Relaxed structures from a DFT study of these cases, among others:
- the reaction HfCl3* + F* + HCl(g) → HfCl4* + HF(g) at a top Hf atom (originally bonded to 6 F) on HfF4(-111)
- the reaction HfCl4* → Hf vacancy + HfCl4(g) at a top Hf atom (originally bonded to 6 F) on HfF4(-111)
- the reaction Hf* + 4 F* → Hf vacancy + HfF4(g) at a top Hf atom (originally bonded to 6 F) on HfF4(-111)
- the reaction Hf* + 4 F* + 4 HCl(g) → Hf vacancy + HfCl4(g) + 4 HF(g) at a top Hf atom (originally bonded to 6 F) on HfF4(-111)
- the etch reaction HfF4(s) + 4 HCl(g) → HfCl4(g) + 4 HF(g) of bulk HfF4 (C2/c)
- the reaction HfCl3* + F* + SiCl4(g) → HfCl4* + SiFCl3(g) at a top Hf atom (originally bonded to 6 F) on HfF4(-111)
- the reaction Hf* + 4 F* + 4 SiCl4(g) → Hf vacancy + HfCl4(g) + 4 SiFCl3(g) at a top Hf atom (originally bonded to 6 F) on HfF4(-111)
- a top Hf atom (originally bonded to 6 F) carrying 3 Cl (the surface has 3 F fewer) on HfF4(-111)

They can include metastable forms and reference structures, such as a clean host or a free molecule. Learned potentials proposed many of the starting structures, and made any amorphous part.

A slab (Cl4F152Hf39), relaxed in r2SCAN+rVV10 with the first 69 atoms held:
195
Lattice="12.5099 0 0 -5.5877 14.193 0 0 0 35" pbc="T T F"
F 2.806 2.562 6
F 9.289 7.303 6.003
F 3.25 12.025 6.001
F 7.399 2.317 6.46
F 1.357 7.042 6.458
F 7.832 11.774 6.458
F 9.179 4.508 6.99
F 3.135 9.234 7.002
F -2.896 13.965 7
Hf 2.873 1.562 7.592
Hf 9.352 6.297 7.591
Hf 3.318 11.026 7.593
F 4.962 1.694 7.654
F -1.068 6.424 7.657
F 5.406 11.157 7.656
F 10.967 2.08 7.878
F 4.935 6.812 7.878
F -1.099 11.543 7.879
F 0.926 1.595 8.066
F 7.404 6.326 8.066
F 1.37 11.058 8.068
Hf 6.797 2.468 8.224
Hf 0.766 7.2 8.225
Hf 7.242 11.93 8.226
F 5.95 4.295 8.403
F -0.084 9.026 8.404
F 6.392 13.757 8.407
F 2.838 3.26 8.813
F 9.318 7.992 8.816
F 3.283 12.723 8.813
F 7.476 0.687 8.967
F 1.449 5.42 8.967
F 7.925 10.15 8.967
F 8.323 3.148 9.326
F 2.291 7.88 9.329
F -3.742 12.61 9.329
F 3.163 0.768 9.55
Hf 11.789 1.54 9.489
F 9.638 5.498 9.549
Hf 5.758 6.271 9.489
Hf -0.275 11.001 9.49
F 3.607 10.232 9.551
F 9.937 0.584 9.859
F 3.909 5.311 9.859
F -2.126 10.045 9.86
F 5.786 2.323 10.029
F 0.604 3.093 10.028
F -0.245 7.053 10.029
F 7.082 7.824 10.027
F 6.231 11.78 10.029
F 1.05 12.554 10.03
F 10.603 3.17 10.136
F 4.571 7.9 10.135
F -1.461 12.632 10.136
F 0.861 0.434 10.394
F 7.336 5.162 10.395
F 1.303 9.893 10.395
Hf 2.266 4.192 10.596
Hf 8.743 8.924 10.597
Hf 2.71 13.655 10.597
F 3.833 2.986 11.087
Hf 9.09 4.203 11.057
F -2.197 7.72 11.088
Hf 3.058 8.934 11.057
F 4.281 12.452 11.087
Hf -2.975 13.665 11.057
F 6.87 0.623 11.476
F 0.838 5.354 11.476
F 7.316 10.086 11.477
F 11.544 1.489 11.597
F 5.515 6.245 11.623
F -0.551 10.917 11.614
F 4.407 0.503 11.706
F -1.626 5.228 11.693
F 4.833 9.948 11.679
F 7.505 3.015 11.776
F 1.459 7.762 11.79
F -4.547 12.468 11.79
Hf -0.495 6.922 12.041
Hf 5.543 2.193 12.055
Hf 5.983 11.631 12.053
F 9.236 0.409 12.215
F 3.208 5.156 12.229
F 1.714 3.087 12.32
F 8.167 7.753 12.256
F -2.861 9.86 12.257
F 2.121 12.584 12.369
F 2.087 0.639 12.638
F 9.852 3.007 12.594
F 8.539 5.34 12.646
F 3.845 7.776 12.606
F 2.467 10.072 12.65
F -2.189 12.473 12.58
F 5.48 4.098 12.807
F 5.932 13.532 12.789
F -0.592 8.814 12.909
Hf 10.654 1.243 13.44
F 3.944 2.242 13.445
F -2.102 6.942 13.395
F 4.348 11.655 13.369
Hf 4.605 6.014 13.464
Hf -1.471 10.732 13.464
F 0.125 1.63 13.785
F 0.291 6.352 13.833
F 0.497 11.069 13.819
F 6.36 1.631 13.86
F 6.591 6.329 13.854
F 6.716 10.98 13.858
Hf 8.539 6.861 14.133
Hf 2.449 11.554 14.139
Hf 2.056 2.14 14.175
F 2.699 6.298 14.294
F -3.368 11.064 14.343
F 8.756 1.381 14.356
F 8.112 8.816 14.443
F 1.493 4.092 14.584
F 1.699 13.466 14.785
F 10.724 2.782 14.934
F -1.339 12.3 14.916
F 2.624 0.256 14.995
F 9.176 5.008 14.983
F 4.698 7.505 15.031
F 3.338 9.782 14.955
F 10.861 0.084 15.057
F 4.715 4.785 15.094
F -1.408 9.622 15.241
F 3.732 12.296 15.497
Hf 7.258 1.139 15.704
Hf 1.238 5.949 15.654
F -2.52 7.256 15.677
Hf 7.704 10.597 15.707
F 5.191 0.338 15.788
F 3.428 2.548 15.75
F -0.656 4.915 15.759
F 6.105 9.348 15.84
F 0.969 2.107 15.979
F 7.543 6.893 15.99
F 1.52 11.185 15.982
F 6.52 12.246 16.024
F -0.068 7.483 16.117
F 6.049 2.725 16.184
F 2.541 7.511 16.437
F 8.561 2.665 16.469
Hf 10.128 3.992 16.478
F 2.777 4.913 16.515
Hf -1.978 13.459 16.502
Hf 4.16 8.856 16.559
F -3.472 9.363 16.6
F -3.376 12 16.582
F 9.043 0.289 16.733
Hf 4.85 13.028 17.043
Hf 4.382 3.802 17.138
Hf -1.682 8.461 17.12
F 4.718 10.777 17.138
F 6.001 5.097 17.268
F -0.566 12.124 17.316
F 1.991 0.219 17.429
F 11.918 0.275 17.392
F -0.016 9.63 17.434
F 11.32 2.642 17.464
F 8.537 4.911 17.456
F 6.835 0.602 17.598
F 0.882 5.693 17.64
F 5.311 7.583 17.645
F 2.649 9.632 17.723
F 7.33 10.651 17.764
F 2.831 12.34 17.914
Hf 0.722 1.798 18.031
F 2.557 2.689 18.041
Hf 7.32 6.529 18.017
F 9.323 7.228 18.018
F -1.646 5.012 18.062
Hf 1.197 11.218 18.075
F 4.253 0.087 18.238
F 5.196 2.46 18.564
F 3.989 4.78 18.709
F -0.756 7.382 18.664
F 7.342 8.356 18.847
F 5.103 12.883 18.894
F 0.401 3.626 19.14
Cl -2.32 9.946 19.058
F 0.739 12.936 19.329
Hf 5.847 0.723 19.488
Hf -0.126 5.576 19.471
F 0.656 1.062 19.746
F 7.177 5.704 19.69
F 1.146 10.38 19.749
Hf 7.573 10.211 19.855
F 7.45 1.435 20.166
Cl 5.273 10.128 20.231
Cl -4.335 12.41 20.276
F 1.347 6.229 20.427
F -1.425 5.348 20.809
F 4.732 0.684 20.993
Cl 8.291 9.1 21.759

A slab (Cl4F152Hf39), relaxed in r2SCAN+rVV10 with the first 69 atoms held:
195
Lattice="12.5099 0 0 -5.5877 14.193 0 0 0 35" pbc="T T F"
F 2.806 2.562 6
F 9.289 7.303 6.003
F 3.25 12.025 6.001
F 7.399 2.317 6.46
F 1.357 7.042 6.458
F 7.832 11.774 6.458
F 9.179 4.508 6.99
F 3.135 9.234 7.002
F -2.896 13.965 7
Hf 2.873 1.562 7.592
Hf 9.352 6.297 7.591
Hf 3.318 11.026 7.593
F 4.962 1.694 7.654
F -1.068 6.424 7.657
F 5.406 11.157 7.656
F 10.967 2.08 7.878
F 4.935 6.812 7.878
F -1.099 11.543 7.879
F 0.926 1.595 8.066
F 7.404 6.326 8.066
F 1.37 11.058 8.068
Hf 6.797 2.468 8.224
Hf 0.766 7.2 8.225
Hf 7.242 11.93 8.226
F 5.95 4.295 8.403
F -0.084 9.026 8.404
F 6.392 13.757 8.407
F 2.838 3.26 8.813
F 9.318 7.992 8.816
F 3.283 12.723 8.813
F 7.476 0.687 8.967
F 1.449 5.42 8.967
F 7.925 10.15 8.967
F 8.323 3.148 9.326
F 2.291 7.88 9.329
F -3.742 12.61 9.329
F 3.163 0.768 9.55
Hf 11.789 1.54 9.489
F 9.638 5.498 9.549
Hf 5.758 6.271 9.489
Hf -0.275 11.001 9.49
F 3.607 10.232 9.551
F 9.937 0.584 9.859
F 3.909 5.311 9.859
F -2.126 10.045 9.86
F 5.786 2.323 10.029
F 0.604 3.093 10.028
F -0.245 7.053 10.029
F 7.082 7.824 10.027
F 6.231 11.78 10.029
F 1.05 12.554 10.03
F 10.603 3.17 10.136
F 4.571 7.9 10.135
F -1.461 12.632 10.136
F 0.861 0.434 10.394
F 7.336 5.162 10.395
F 1.303 9.893 10.395
Hf 2.266 4.192 10.596
Hf 8.743 8.924 10.597
Hf 2.71 13.655 10.597
F 3.833 2.986 11.087
Hf 9.09 4.203 11.057
F -2.197 7.72 11.088
Hf 3.058 8.934 11.057
F 4.281 12.452 11.087
Hf -2.975 13.665 11.057
F 6.87 0.623 11.476
F 0.838 5.354 11.476
F 7.316 10.086 11.477
F 11.548 1.488 11.615
F 5.507 6.224 11.616
F -0.525 10.948 11.621
F 4.399 0.501 11.701
F -1.633 5.228 11.689
F 4.843 9.965 11.696
F 7.504 3.02 11.782
F 1.475 7.75 11.786
F -4.571 12.487 11.788
Hf 5.531 2.197 12.036
Hf -0.498 6.919 12.039
Hf 5.977 11.65 12.047
F 9.23 0.4 12.235
F 3.194 5.14 12.248
F -2.836 9.866 12.236
F 1.702 3.039 12.285
F 8.183 7.803 12.322
F 2.152 12.49 12.283
F 2.083 0.617 12.648
F 9.879 3.015 12.582
F 3.857 7.761 12.605
F -2.204 12.468 12.59
F 8.544 5.345 12.653
F 2.519 10.071 12.652
F 5.47 4.093 12.837
F -0.57 8.81 12.857
F 5.911 13.546 12.857
Hf 10.636 1.261 13.441
F 3.924 2.255 13.423
F -2.106 6.954 13.399
F 4.367 11.712 13.421
Hf 4.602 6.007 13.458
Hf -1.437 10.722 13.458
F 0.123 1.534 13.844
F 6.294 1.59 13.811
F 0.271 6.313 13.818
F 6.586 6.304 13.842
F 0.557 10.999 13.85
F 6.731 11.015 13.832
Hf 2.057 2.113 14.172
Hf 8.541 6.838 14.173
Hf 2.5 11.564 14.176
F 8.717 1.545 14.298
F 2.686 6.31 14.33
F -3.364 10.952 14.333
F 1.431 4.053 14.482
F 1.858 13.515 14.462
F 7.807 8.745 14.6
F 10.768 2.765 14.926
F -1.345 12.235 14.943
F 2.672 0.231 14.991
F 9.233 4.97 14.987
F 4.724 7.492 15.016
F 3.168 9.683 14.984
F 4.687 4.819 15.137
F 10.739 0.12 15.164
F -1.326 9.581 15.175
Hf 7.21 1.136 15.62
Hf 1.192 5.868 15.638
F 3.475 2.482 15.742
F -2.548 7.302 15.673
Hf 7.641 10.598 15.674
F 3.904 11.974 15.732
F 5.325 0.161 15.759
F -0.669 4.885 15.762
F 5.676 9.727 15.863
F 1.038 2.126 16.008
F 7.581 6.7 16.004
F 1.442 11.642 15.993
F 6.028 2.733 16.095
F 0.015 7.466 16.105
F 6.476 12.21 16.092
F 2.654 4.715 16.435
F 3.076 14.184 16.416
F 8.64 2.55 16.518
Hf 10.132 3.93 16.503
F -3.382 9.493 16.517
F -3.479 12.046 16.541
Hf -1.975 13.424 16.517
F 2.628 7.287 16.608
Hf 4.071 8.69 16.577
Hf 4.384 3.818 17.104
Hf -1.637 8.547 17.118
Hf 4.82 13.321 17.085
F 12.152 0.227 17.319
F 6.086 4.976 17.271
F 0.053 9.709 17.336
F 2.485 9.774 17.298
F 11.404 2.604 17.444
F 2.095 0.242 17.466
F 8.576 4.854 17.475
F 5.616 7.481 17.452
F -0.709 12.08 17.456
F 6.873 0.895 17.626
F 0.866 5.619 17.637
F 7.2 10.272 17.663
F 9.197 7.311 18.007
Hf 1.219 11.313 18.04
F 4.372 0.222 18.11
Hf 0.796 1.81 18.064
F 2.624 2.708 18.092
F -1.641 4.941 18.094
Hf 7.345 6.455 18.062
F 3.039 12.216 18.072
F 9.96 0.318 18.496
F 3.949 4.997 18.53
F 5.21 2.618 18.62
F -0.778 7.33 18.621
F -2.083 9.622 18.615
F 5.658 12.142 18.576
Cl 4.473 9.467 18.966
F 0.421 3.591 19.208
F 0.837 13.064 19.217
Hf 5.892 0.853 19.464
Hf -0.125 5.566 19.469
F 7.18 5.449 19.637
Hf 6.665 10.691 19.649
F 0.718 0.949 19.725
F 1.237 10.395 19.673
Cl -3.892 11.914 19.9
Cl 7.396 8.353 19.983
F 7.388 1.528 20.372
F 1.357 6.242 20.398
F 4.627 0.671 20.843
F -1.41 5.382 20.83
Cl 5.691 11.059 21.71

A slab (Cl4F152Hf39), relaxed in r2SCAN+rVV10 with the first 69 atoms held:
195
Lattice="12.5099 0 0 -5.5877 14.193 0 0 0 35" pbc="T T F"
F 2.806 2.562 6
F 9.289 7.303 6.003
F 3.25 12.025 6.001
F 7.399 2.317 6.46
F 1.357 7.042 6.458
F 7.832 11.774 6.458
F 9.179 4.508 6.99
F 3.135 9.234 7.002
F -2.896 13.965 7
Hf 2.873 1.562 7.592
Hf 9.352 6.297 7.591
Hf 3.318 11.026 7.593
F 4.962 1.694 7.654
F -1.068 6.424 7.657
F 5.406 11.157 7.656
F 10.967 2.08 7.878
F 4.935 6.812 7.878
F -1.099 11.543 7.879
F 0.926 1.595 8.066
F 7.404 6.326 8.066
F 1.37 11.058 8.068
Hf 6.797 2.468 8.224
Hf 0.766 7.2 8.225
Hf 7.242 11.93 8.226
F 5.95 4.295 8.403
F -0.084 9.026 8.404
F 6.392 13.757 8.407
F 2.838 3.26 8.813
F 9.318 7.992 8.816
F 3.283 12.723 8.813
F 7.476 0.687 8.967
F 1.449 5.42 8.967
F 7.925 10.15 8.967
F 8.323 3.148 9.326
F 2.291 7.88 9.329
F -3.742 12.61 9.329
F 3.163 0.768 9.55
Hf 11.789 1.54 9.489
F 9.638 5.498 9.549
Hf 5.758 6.271 9.489
Hf -0.275 11.001 9.49
F 3.607 10.232 9.551
F 9.937 0.584 9.859
F 3.909 5.311 9.859
F -2.126 10.045 9.86
F 5.786 2.323 10.029
F 0.604 3.093 10.028
F -0.245 7.053 10.029
F 7.082 7.824 10.027
F 6.231 11.78 10.029
F 1.05 12.554 10.03
F 10.603 3.17 10.136
F 4.571 7.9 10.135
F -1.461 12.632 10.136
F 0.861 0.434 10.394
F 7.336 5.162 10.395
F 1.303 9.893 10.395
Hf 2.266 4.192 10.596
Hf 8.743 8.924 10.597
Hf 2.71 13.655 10.597
F 3.833 2.986 11.087
Hf 9.09 4.203 11.057
F -2.197 7.72 11.088
Hf 3.058 8.934 11.057
F 4.281 12.452 11.087
Hf -2.975 13.665 11.057
F 6.87 0.623 11.476
F 0.838 5.354 11.476
F 7.316 10.086 11.477
F 11.562 1.516 11.609
F 5.512 6.225 11.621
F -0.55 10.92 11.603
F 4.407 0.5 11.701
F -1.629 5.23 11.69
F 4.832 9.959 11.694
F 7.508 3.017 11.783
F 1.461 7.761 11.786
F -4.556 12.474 11.786
Hf 5.539 2.191 12.047
Hf -0.499 6.923 12.042
Hf 5.983 11.641 12.049
F 9.235 0.425 12.212
F -2.849 9.859 12.246
F 1.703 3.045 12.287
F 3.199 5.138 12.25
F 8.179 7.787 12.299
F 2.15 12.561 12.36
F 2.088 0.631 12.635
F 9.877 3.026 12.603
F 8.546 5.348 12.645
F 3.84 7.752 12.583
F -2.2 12.466 12.581
F 2.498 10.059 12.671
F 5.474 4.086 12.847
F 5.924 13.55 12.78
F -0.575 8.815 12.893
Hf 10.65 1.262 13.424
F 3.94 2.239 13.432
F -2.104 6.961 13.401
F 4.364 11.689 13.411
Hf 4.608 6.012 13.46
Hf -1.455 10.725 13.46
F 0.131 1.548 13.841
F 6.345 1.577 13.824
F 0.28 6.319 13.816
F 6.726 11.017 13.846
F 0.523 11.088 13.782
F 6.595 6.294 13.85
Hf 2.06 2.133 14.165
Hf 8.542 6.851 14.17
Hf 2.481 11.536 14.172
F 8.751 1.476 14.325
F 2.696 6.318 14.329
F -3.367 10.977 14.341
F 1.487 4.082 14.48
F 7.867 8.765 14.544
F 1.893 13.503 14.729
F -1.359 12.271 14.915
F 10.772 0.033 15.044
F 2.621 0.247 14.98
F 10.758 2.723 14.973
F 9.265 4.991 14.961
F 4.714 7.526 14.955
F 3.252 9.741 15.035
F 4.71 4.834 15.156
F -1.349 9.624 15.219
Hf 1.208 5.893 15.642
F 3.82 12.138 15.646
F 5.259 0.225 15.746
Hf 7.253 1.158 15.667
F 3.449 2.504 15.74
F -0.617 4.845 15.747
F -2.548 7.3 15.683
Hf 7.662 10.598 15.697
F 5.811 9.623 15.883
F 1.002 2.196 16.003
F 7.591 6.73 16.01
F 1.429 11.39 15.951
F 6.538 12.31 16.022
F 5.996 2.679 16.093
F -0.034 7.443 16.097
F 8.528 2.707 16.449
Hf 10.148 3.979 16.493
F 2.68 4.762 16.469
F -3.452 9.433 16.537
Hf -1.986 13.449 16.488
F 2.591 7.363 16.573
Hf 4.12 8.674 16.608
F -3.44 12.035 16.557
F 9.018 0.367 16.704
Hf 4.886 13.223 16.989
Hf 4.405 3.817 17.105
Hf -1.659 8.549 17.138
F 12.005 0.363 17.268
F 6.163 4.86 17.293
F 5.5 7.243 17.34
F 0.114 9.611 17.344
F 2.022 0.258 17.415
F -0.685 12.077 17.371
F 11.332 2.654 17.531
F 8.642 4.92 17.477
F 2.657 9.831 17.491
F 6.841 0.676 17.585
F 0.895 5.696 17.651
F 7.253 10.509 17.716
F 4.963 11.301 17.675
F 2.765 12.462 17.938
Hf 0.795 1.868 18.045
F -1.584 5.044 18.037
Hf 1.17 11.273 18.042
F 2.635 2.712 18.086
Hf 7.319 6.455 18.072
F 9.184 7.36 18.051
F 4.29 0.161 18.164
F 4.744 9.132 18.468
F -2.062 9.777 18.526
F 5.223 2.531 18.569
F 4.013 4.964 18.564
F -0.797 7.396 18.682
F 0.458 3.647 19.169
F 0.667 12.972 19.321
Hf 5.97 10.637 19.445
Hf 5.853 0.773 19.467
Hf -0.111 5.618 19.471
Cl 5.185 13.292 19.458
F 7.265 5.406 19.627
F 0.754 0.99 19.694
F 1.215 10.38 19.689
Cl 7.068 8.333 19.808
F 7.474 1.402 20.185
F 1.354 6.301 20.422
Cl 7.825 11.533 20.525
F -1.38 5.283 20.818
F 4.695 0.773 20.943
Cl 4.475 10.384 21.19

A slab (Cl4F152Hf39), relaxed in r2SCAN+rVV10 with the first 69 atoms held:
195
Lattice="12.5099 0 0 -5.5877 14.193 0 0 0 35" pbc="T T F"
F 2.806 2.562 6
F 9.289 7.303 6.003
F 3.25 12.025 6.001
F 7.399 2.317 6.46
F 1.357 7.042 6.458
F 7.832 11.774 6.458
F 9.179 4.508 6.99
F 3.135 9.234 7.002
F -2.896 13.965 7
Hf 2.873 1.562 7.592
Hf 9.352 6.297 7.591
Hf 3.318 11.026 7.593
F 4.962 1.694 7.654
F -1.068 6.424 7.657
F 5.406 11.157 7.656
F 10.967 2.08 7.878
F 4.935 6.812 7.878
F -1.099 11.543 7.879
F 0.926 1.595 8.066
F 7.404 6.326 8.066
F 1.37 11.058 8.068
Hf 6.797 2.468 8.224
Hf 0.766 7.2 8.225
Hf 7.242 11.93 8.226
F 5.95 4.295 8.403
F -0.084 9.026 8.404
F 6.392 13.757 8.407
F 2.838 3.26 8.813
F 9.318 7.992 8.816
F 3.283 12.723 8.813
F 7.476 0.687 8.967
F 1.449 5.42 8.967
F 7.925 10.15 8.967
F 8.323 3.148 9.326
F 2.291 7.88 9.329
F -3.742 12.61 9.329
F 3.163 0.768 9.55
Hf 11.789 1.54 9.489
F 9.638 5.498 9.549
Hf 5.758 6.271 9.489
Hf -0.275 11.001 9.49
F 3.607 10.232 9.551
F 9.937 0.584 9.859
F 3.909 5.311 9.859
F -2.126 10.045 9.86
F 5.786 2.323 10.029
F 0.604 3.093 10.028
F -0.245 7.053 10.029
F 7.082 7.824 10.027
F 6.231 11.78 10.029
F 1.05 12.554 10.03
F 10.603 3.17 10.136
F 4.571 7.9 10.135
F -1.461 12.632 10.136
F 0.861 0.434 10.394
F 7.336 5.162 10.395
F 1.303 9.893 10.395
Hf 2.266 4.192 10.596
Hf 8.743 8.924 10.597
Hf 2.71 13.655 10.597
F 3.833 2.986 11.087
Hf 9.09 4.203 11.057
F -2.197 7.72 11.088
Hf 3.058 8.934 11.057
F 4.281 12.452 11.087
Hf -2.975 13.665 11.057
F 6.87 0.623 11.476
F 0.838 5.354 11.476
F 7.316 10.086 11.477
F 11.55 1.505 11.601
F 5.517 6.253 11.628
F -0.543 10.927 11.609
F 4.406 0.506 11.706
F -1.631 5.236 11.706
F 4.83 9.958 11.688
F 7.51 3.013 11.774
F 1.47 7.753 11.787
F -4.54 12.462 11.785
Hf -0.497 6.925 12.041
Hf 5.985 11.639 12.047
Hf 5.542 2.196 12.052
F 9.237 0.411 12.217
F 3.202 5.16 12.233
F -2.841 9.852 12.235
F 1.713 3.078 12.315
F 8.162 7.749 12.258
F 2.132 12.575 12.363
F 2.09 0.639 12.637
F 9.858 3.016 12.597
F 8.535 5.349 12.636
F 3.851 7.785 12.611
F -2.186 12.475 12.585
F 2.47 10.067 12.661
F 5.482 4.102 12.794
F 5.944 13.542 12.756
F -0.566 8.82 12.882
Hf 10.655 1.243 13.439
F 3.946 2.256 13.45
F -2.115 6.98 13.404
F 4.354 11.682 13.381
Hf 4.598 6.018 13.464
Hf -1.458 10.732 13.457
F 0.132 1.596 13.805
F 6.362 1.627 13.845
F 0.275 6.358 13.84
F 0.505 11.11 13.81
F 6.587 6.286 13.875
F 6.722 11.031 13.869
Hf 8.524 6.847 14.138
Hf 2.465 11.55 14.146
Hf 2.06 2.14 14.178
F 8.754 1.42 14.348
F 2.687 6.331 14.298
F -3.362 10.975 14.296
F 8.038 8.786 14.438
F 1.491 4.103 14.555
F 1.8 13.46 14.772
F 10.739 2.767 14.945
F 9.172 4.982 14.948
F -1.375 12.261 14.944
F 10.829 0.032 15.022
F 2.668 0.273 14.987
F 4.713 7.501 15.044
F 3.336 9.756 14.966
F 4.657 4.764 15.065
F -1.34 9.578 15.208
F 3.771 12.17 15.572
F 5.254 0.261 15.728
Hf 7.25 1.142 15.686
Hf 1.236 5.938 15.653
F -2.509 7.185 15.71
Hf 7.708 10.598 15.686
F 3.42 2.541 15.769
F -0.659 4.918 15.76
F 6.082 9.393 15.86
F 0.956 2.16 15.986
F 7.538 6.902 16.016
F 1.509 11.18 15.981
F -0.031 7.504 16.135
F 6.459 12.172 16.123
F 6.019 2.712 16.165
F -3.484 12.095 16.407
F 8.553 2.67 16.471
Hf 10.117 3.994 16.468
F 2.737 4.879 16.51
F 2.567 7.471 16.483
F -3.398 9.39 16.477
Hf -1.982 13.468 16.534
Hf 4.145 8.851 16.575
F 9.042 0.281 16.702
Hf 4.38 3.812 17.136
Hf -1.679 8.447 17.087
Hf 4.829 13.037 17.08
F 5.983 5.122 17.16
F 4.722 10.676 17.326
F -0.506 12.201 17.29
F 1.983 0.294 17.369
F 11.895 0.287 17.374
F 8.539 4.944 17.402
F 11.311 2.659 17.479
F -0.106 9.697 17.494
F 6.886 0.691 17.609
F 0.857 5.69 17.648
F 5.36 7.601 17.647
F 2.581 9.623 17.709
F 7.564 10.597 17.822
F 2.829 12.355 17.925
Hf 0.721 1.817 18.031
Hf 7.271 6.506 18.043
F 9.18 7.316 18.026
F 4.343 0.393 18.051
F 2.551 2.728 18.08
F -1.671 5.027 18.061
Hf 1.187 11.249 18.077
F 5.288 2.619 18.621
F -2.372 9.587 18.623
F 3.993 4.881 18.655
F -0.828 7.378 18.664
F 5.055 12.919 18.935
F 0.373 3.614 19.189
Cl -2.704 12.477 19.273
F 0.722 13.012 19.3
Hf 5.858 0.808 19.47
F 7.12 5.382 19.535
Hf -0.156 5.575 19.472
F 0.685 0.957 19.692
Cl 7.11 8.345 19.773
F 1.123 10.447 19.768
Hf -3.991 10.499 19.763
F 7.453 1.461 20.222
F 1.31 6.261 20.415
F -1.455 5.376 20.815
F 4.672 0.76 20.921
Cl 6.852 11.593 20.906
Cl -2.78 9.727 21.586
